Simulation summary

DD-PBE0 on HSE06 geometries gives the vacancy–hydrogen complex (V_N–H_i) in sinoite (N2OSi2) (charge -1, spin 1/2, about C1 symmetry, nucleus: Si with 1 O at 1.65 Å, 2 N at 1.75 to 1.77 Å and 1 Si at 2.52 Å, 3.11 Å from the atom with the most spin) (remark: this charge is never the stable one; the isotropic part lacks core polarization) a Fermi-contact hyperfine coupling a for silicon-29 of -379 MHz and an anisotropic ²⁹Si hyperfine constant b (A∥ = a + 2b) of -18.7 MHz. r²SCAN on HSE06 geometries gives the fluorine–vacancy complex (F_C–V_C) in 4H-CSi [P6_3mc, No. 186] (4H polytype, charge +2, spin 1/2, on the quasi-cubic site of C and the quasi-cubic site of C, about C1 symmetry, nucleus: Si with 4 C at 1.88 to 1.89 Å, 6.26 Å from the atom with the most spin) (remark: the isotropic part lacks core polarization) a Fermi-contact hyperfine coupling a for silicon-29 of -17.0 MHz and an anisotropic ²⁹Si hyperfine constant b (A∥ = a + 2b) of -2.45 MHz. r²SCAN on HSE06 geometries predicts that a nitrogen-vacancy complex (N_Si–V_Si) in diamond cubic Si [Fd-3m, No. 227] (charge 0, spin 1/2, about Cs symmetry, nucleus: Si with 4 Si at 2.34 to 2.38 Å, 5.9 Å from the atom with the most spin, mean of 2 alike) (remark: the isotropic part lacks core polarization) has a Fermi-contact hyperfine coupling a for silicon-29 of -22.4 MHz and an anisotropic ²⁹Si hyperfine constant b (A∥ = a + 2b) of -3.70 MHz. DD-PBE0 on HSE06 geometries predicts that a vacancy of Ge in zinc-blende SiGe [F-43m] (an ordered alloy, charge -3, spin 1/2, about C2v symmetry, nucleus: Si with 3 Ge at 2.47 to 2.56 Å and 1 Si at 2.73 Å, with the most spin, mean of 2 alike) (remark: a lower, rearranged state exists; the state is in doubt; the isotropic part lacks core polarization) has a Fermi-contact hyperfine coupling a for silicon-29 of -474 MHz and an anisotropic ²⁹Si hyperfine constant b (A∥ = a + 2b) of -10.3 MHz. r²SCAN on HSE06 geometries gives antisite nitrogen on the silicon sublattice in β-N4Si3 (charge +2, spin 1/2, about Cs symmetry, nucleus: Si with 4 N at 1.72 to 1.73 Å, 1.72 Å from the atom with the most spin, the higher in isotropic coupling's size of 2 such) (remark: the isotropic part lacks core polarization) a Fermi-contact hyperfine coupling a for silicon-29 of 32.7 MHz and an anisotropic ²⁹Si hyperfine constant b (A∥ = a + 2b) of 0.44 MHz. PBEsol on HSE06 geometries gives iridium at the silicon position in α-quartz O2Si [P3_221, No. 154] (charge -3, spin 1, about C1 symmetry, nucleus: Si with 4 O at 1.56 to 1.65 Å, 3.36 Å from the atom with the most spin) (remark: the ground state is unsure; the isotropic part lacks core polarization) a Fermi-contact hyperfine coupling a for silicon-29 of -8.13 MHz and an anisotropic ²⁹Si hyperfine constant b (A∥ = a + 2b) of -1.16 MHz. PBEsol on HSE06 geometries gives the silicon–vacancy complex (Si_Hf–V_O) in monoclinic HfO2 [P2_1/c, No. 14] (charge -1, spin 1/2, on the O site with 3 Hf at a mean 2.08 Å, about C1 symmetry, nucleus: Si with 2 O at 1.70 to 1.74 Å and 1 Hf at 2.75 Å, part of the defect and with the most spin) (remark: the isotropic part lacks core polarization) a Fermi-contact hyperfine coupling a for silicon-29 of -719 MHz and an anisotropic ²⁹Si hyperfine constant b (A∥ = a + 2b) of -57.4 MHz.